formula, system, method, remark, result
clean Ru(0001) surface, "reaction MoCl5 → MoCl4* + Cl* at a full inhibitor layer of pyridine (bound by pyridine → pyridine*; 2.5 per nm²), supercell area 1.57 nm², p_gas = 10 Pa", transition-state theory on rev-vdW-DF2//r2SCAN+rVV10, "not checked against measurements; includes a rearrangement of the surface; the inhibitors move aside, over an unknown barrier; with estimated vibrations", "log10 of the net rate per site in s⁻¹ at 250 °C, ignoring competing reactions 4.1; log10 of the net rate per site in s⁻¹ at 400 °C, ignoring competing reactions 4.1; log10 of the net rate per site in s⁻¹ at 550 °C, ignoring competing reactions 4.0"
OH-terminated amorphous SiO2 (4.1 OH nm⁻²), "reaction O-H* + CoCp2 → O-Co(C5H5)* + CpH (CoCp2 = bis(cyclopentadienyl)cobalt) at a full inhibitor layer of acetic acid (bound by AcOH + OH* → C2H3O2* + H2O; 3.4 per nm²), supercell area 1.45 nm², p_gas = 10 Pa", transition-state theory on rev-vdW-DF2//r2SCAN+rVV10, not checked against measurements; an unconfirmed saddle; one patch of a glass that a learned potential made; the slab has a lower form; with estimated vibrations, "log10 of the net rate per site in s⁻¹ at 150 °C, ignoring competing reactions -12.2; log10 of the net rate per site in s⁻¹ at 250 °C, ignoring competing reactions -10.1; log10 of the net rate per site in s⁻¹ at 350 °C, ignoring competing reactions -8.7"
clean W(110) surface, "reaction [C6H13S]* + Hf(NMe2)4 → NMe2* + [C6H13S]Hf(NMe2)3 (Hf(NMe2)4 = tetrakis(dimethylamido)hafnium) at a full inhibitor layer of hexanethiol (bound by HexSH → C6H13S* + ½ H2; 6.1 per nm²), supercell area 1.48 nm², p_gas = 10 Pa", transition-state theory on rev-vdW-DF2//r2SCAN+rVV10, "not checked against measurements; from a constrained structure, not a true saddle; the final products' energy is unknown; with estimated vibrations", "log10 of the net rate per site in s⁻¹ at 150 °C, ignoring competing reactions -144.8; log10 of the net rate per site in s⁻¹ at 250 °C, ignoring competing reactions -118.5; log10 of the net rate per site in s⁻¹ at 350 °C, ignoring competing reactions -100.5"
bare TiN(100), "reaction [C6H5N]H* + Mo(NMe2)4 → [C6H5N]Mo(NMe2)3* + HNMe2 (Mo(NMe2)4 = tetrakis(dimethylamido)molybdenum) at a full inhibitor layer of aniline (bound by aniline → C6H6N* + ½ H2; 4.5 per nm²), less one molecule per cell,, 1.78 nm² cell, gas at 10 Pa", transition-state theory on optB88-vdW//r2SCAN+rVV10, not checked against measurements; with estimated vibrations, "log10 of the net rate per site in s⁻¹ at 150 °C, ignoring competing reactions -21.0; log10 of the net rate per site in s⁻¹ at 250 °C, ignoring competing reactions -18.3; log10 of the net rate per site in s⁻¹ at 350 °C, ignoring competing reactions -16.4"
clean Cu(111) surface, "reaction OctPO3H2 → C8H18O3P* + H* (by O-H scission; OctPO3H2 = octylphosphonic acid), supercell area 1.48 nm², p_gas = 10 Pa", transition-state theory on r2SCAN+rVV10, this method missed its lab check on sticking probabilities; assumes that the H is carried off; crowded by its periodic images, "log10 of the net rate per site in s⁻¹ at 150 °C, ignoring competing reactions 4.3; log10 of the net rate per site in s⁻¹ at 250 °C, ignoring competing reactions 4.2; log10 of the net rate per site in s⁻¹ at 350 °C, ignoring competing reactions 4.2; log10 of the net rate per site in s⁻¹ at 450 °C, ignoring competing reactions 4.1"
OH-terminated amorphous Al2O3 (7.2 OH nm⁻²), "reaction [C4H12NSi]* + Ru(tmm)(CO)3 → [C4H12NSi]Ru(tmm)(CO)2* + CO (Ru(tmm)(CO)3 = tricarbonyl(trimethylenemethane)ruthenium) at a full inhibitor layer of bis(dimethylamino)dimethylsilane (bound by SiMe2(NMe2)2 + H* → SiC4H12N* + C2H7N; 1.8 per nm²), less one molecule per cell,, supercell area 1.11 nm², p_gas = 10 Pa", transition-state theory on HSE06-D3(BJ)//r2SCAN+rVV10, not checked against measurements; an unconfirmed saddle; one patch of a glass that a learned potential made; the slab has a lower form; with estimated vibrations, "log10 of the net rate per site in s⁻¹ at 150 °C, ignoring competing reactions -16.9; log10 of the net rate per site in s⁻¹ at 250 °C, ignoring competing reactions -13.7; log10 of the net rate per site in s⁻¹ at 350 °C, ignoring competing reactions -11.5"
"β-Si3N4(0001) with mixed OH/NH termination (6.0 and 6.0 groups per nm², respectively)", "reaction MoO2Br2 → MoO2Br2(HO)* (in which the surface's Si-O bond parts, with what it took from the surface in brackets), supercell area 1.50 nm², p_gas = 10 Pa", transition-state theory on rev-vdW-DF2//r2SCAN+rVV10, "this method missed its lab check on sticking probabilities; the product can fall back, so it assumes a further step that takes 1 s; the slab has a lower form; with estimated vibrations", "log10 of the net rate per site in s⁻¹ at 150 °C, ignoring competing reactions -11.0; log10 of the net rate per site in s⁻¹ at 250 °C, ignoring competing reactions -9.7; log10 of the net rate per site in s⁻¹ at 350 °C, ignoring competing reactions -10.2; log10 of the net rate per site in s⁻¹ at 450 °C, ignoring competing reactions -10.7"
OH-terminated amorphous Ta2O5 (4.7 OH nm⁻²), "reaction Ru(tmm)(CO)3 → Ru(tmm)(CO)2* + CO (Ru(tmm)(CO)3 = tricarbonyl(trimethylenemethane)ruthenium) at a full inhibitor layer of acetic acid (bound by AcOH + OH* → C2H3O2* + H2O; 3.9 per nm²), supercell area 1.27 nm², p_gas = 10 Pa", transition-state theory on r2SCAN+rVV10, not checked against measurements; an unconfirmed saddle; one patch of a glass that a learned potential made; the reference layer relaxed to a lower form; the separated products may be too high; the slab has a lower form; with estimated vibrations, "log10 of the net rate per site in s⁻¹ at 150 °C, ignoring competing reactions -12.2; log10 of the net rate per site in s⁻¹ at 250 °C, ignoring competing reactions -9.9; log10 of the net rate per site in s⁻¹ at 350 °C, ignoring competing reactions -8.4"
clean Mo(110) surface, "reaction MoOCl4 → MoOCl3* + Cl* at a full inhibitor layer of butanal (bound by butanal → C4H7O* + ½ H2; 5.9 per nm²), less one molecule per cell,, supercell area 1.54 nm², p_gas = 10 Pa", transition-state theory on rev-vdW-DF2//r2SCAN+rVV10, "not checked against measurements; a product has no bond to the surface, and might desorb; from a constrained structure, not a true saddle; the adsorbed precursor is ionized, so this holds only at about one per cell; the product can fall back, so it assumes a further step that takes 1 s; the rate leaves out the wait in a deeper state, so may be far too fast; the top may be a constrained point on the way into the layer; with estimated vibrations", "log10 of the net rate per site in s⁻¹ at 250 °C, ignoring competing reactions -1.7; log10 of the net rate per site in s⁻¹ at 400 °C, ignoring competing reactions -3.4; log10 of the net rate per site in s⁻¹ at 550 °C, ignoring competing reactions -5.2"
OH-terminated amorphous HfO2 (6.7 OH nm⁻²), "reaction O-H* + HfCp2Me2 → O-Hf(C5H5)2Me* + CH4 (HfCp2Me2 = bis(cyclopentadienyl)dimethylhafnium) at a full inhibitor layer of acetylacetone (enol) (bound by Hacac + OH* → C5H7O2* + H2O; 3.3 per nm²), less one molecule per cell,, supercell area 1.19 nm², p_gas = 10 Pa", transition-state theory on HSE06-D3(BJ)//r2SCAN+rVV10, not checked against measurements; a higher saddle may lie on the way; a spectator ligand has slipped on or left its metal; an unconfirmed saddle; one patch of a glass that a learned potential made; the separated products may be too high; with estimated vibrations, "log10 of the net rate per site in s⁻¹ at 150 °C, ignoring competing reactions -23.5; log10 of the net rate per site in s⁻¹ at 250 °C, ignoring competing reactions -19.5; log10 of the net rate per site in s⁻¹ at 350 °C, ignoring competing reactions -16.8"